Calculated properties

Task: estimate the DFT-r2SCAN result for Bi3LaO12Sc4 [P1] (remark: doubtful).
Answer: harmonic mean of the directional hole effective masses 2.035 m₀

Task: estimate the PET-MAD-S 1.6 (machine-learned potential) result for Al2S2Se [I41md].
Answer: E_form -1.2 eV per atom